First-principles data

| compound | space group | system | theory | volume per atom [A^3/atom] |
|---|---|---|---|---|
| BaNi | P63/mmc | - | HSE06 | 27.4 |
| LaZnAl | Imm2 | -1% biaxial strain in the (001) plane | HSE06 | 23.0 |
| monoclinic copper germanium sulphide | - | +1.6% uniaxial strain along [001] | PET-MAD-S 1.6 (machine-learned potential) | 18.4 |
| In2BAlSb4 | Pm | - | r²SCAN | 29.2 |
| ordered CuIn0.5Al0.5Se2 | I-4 | +0.75% biaxial strain in the (001) plane | SevenNet-l3i5+D3(BJ) (machine-learned potential) | 22.9 |
| InAsO4 (indium(III) arsenate) | I41/amd | - | PET-OMAD-S (machine-learned potential) | 12.4 |
| ordered In1.5Ga0.5NAs | Cmm2 | - | PBEsol | 19.8 |
| Cd4SnS5 | I4/mmm | - | MS0 | 21.3 |
| HfSeTe | P3m1 | - | optB88-vdW | 28.7 |
| In2GaTeSe2 | P3m1 | - | rVV10 | 31.0 |
| Au7Ge | Fm-3m | - | PBEsol | 17.1 |
| ordered AlP0.5Sb0.5 | Pmc21 | -1% biaxial strain in the (001) plane | PBEsol | 24.1 |